Calculated properties

With r2SCAN, we obtain for BaLa2ZnS5 (I4/mcm) an a-axis lattice thermal conductivity at 300 K (r2SCAN, phonon BTE) of 1.39 W/mK, a lattice contribution to the thermal conductivity along b at 300 K (Boltzmann transport, r2SCAN meta-GGA) of 1.39 W/mK, a lattice thermal conductivity along the c axis at 300 K (BTE, r2SCAN) of 1.40 W/mK, a Λ at κ_cum/κL = 0.5 (r2SCAN phonon BTE, 300 K) of 17.3 nm, an isotopically pure average lattice thermal conductivity at 300 K (r2SCAN, BTE) of 1.40 W/mK and a τ_4ph⁻¹/τ_tot⁻¹ for heat-carrying modes (r2SCAN-BTE, T = 300 K) of 8.7 %. Calculations on Cu3Mg2SbO6 (R-3c, #167) with r2SCAN yield an a-axis lattice thermal conductivity at 300 K (r2SCAN, phonon BTE) of 14.37 W/mK, a lattice contribution to the thermal conductivity along b at 300 K (Boltzmann transport, r2SCAN meta-GGA) of 14.37 W/mK, a lattice thermal conductivity along the c axis at 300 K (BTE, r2SCAN) of 17.67 W/mK, a Λ at κ_cum/κL = 0.5 (r2SCAN phonon BTE, 300 K) of 75.7 nm, an isotopically pure average lattice thermal conductivity at 300 K (r2SCAN, BTE) of 15.79 W/mK and a τ_4ph⁻¹/τ_tot⁻¹ for heat-carrying modes (r2SCAN-BTE, T = 300 K) of 13.5 %. With r2SCAN, we obtain for 3C-SiC (F-43m, #216) an a-axis lattice thermal conductivity at 300 K (r2SCAN, phonon BTE) of 491.53 W/mK, a lattice contribution to the thermal conductivity along b at 300 K (Boltzmann transport, r2SCAN meta-GGA) of 491.53 W/mK, a lattice thermal conductivity along the c axis at 300 K (BTE, r2SCAN) of 491.53 W/mK, a Λ at κ_cum/κL = 0.5 (r2SCAN phonon BTE, 300 K) of 514.3 nm, an isotopically pure average lattice thermal conductivity at 300 K (r2SCAN, BTE) of 571.80 W/mK and a τ_4ph⁻¹/τ_tot⁻¹ for heat-carrying modes (r2SCAN-BTE, T = 300 K) of 1.0 %. When it is measured, the thermal conductivity is 5 W/(cm K) (β (cubic, 3C)) and the thermal conductivity is 4.9 W/(cm K) (β). With r2SCAN+rVV10, we obtain for LaY3Rh3PtSbTe3 (P6_3mc, #186) (remark: without scattering by electrons; metallic, and in good metals electrons carry most of the heat; the lattice part leaves out scattering by electrons, so may be too high) an a-axis lattice thermal conductivity at 300 K (r2SCAN, phonon BTE) of 2.60 W/mK, a lattice contribution to the thermal conductivity along b at 300 K (Boltzmann transport, r2SCAN meta-GGA) of 2.60 W/mK, a lattice thermal conductivity along the c axis at 300 K (BTE, r2SCAN) of 1.34 W/mK, an isotopically pure average lattice thermal conductivity at 300 K (r2SCAN, BTE) of 2.19 W/mK and a maximum directional lattice thermal conductivity at 300 K from the Boltzmann transport equation with r2SCAN of 2.60 W/mK. Calculations on Na2MgSi (P4/nmm) with r2SCAN+rVV10 yield an a-axis lattice thermal conductivity at 300 K (r2SCAN, phonon BTE) of 2.14 W/mK, a lattice contribution to the thermal conductivity along b at 300 K (Boltzmann transport, r2SCAN meta-GGA) of 2.14 W/mK, a lattice thermal conductivity along the c axis at 300 K (BTE, r2SCAN) of 1.67 W/mK, a Λ at κ_cum/κL = 0.5 (r2SCAN phonon BTE, 300 K) of 7.6 nm, an isotopically pure average lattice thermal conductivity at 300 K (r2SCAN, BTE) of 1.99 W/mK and a τ_4ph⁻¹/τ_tot⁻¹ for heat-carrying modes (r2SCAN-BTE, T = 300 K) of 10.6 %.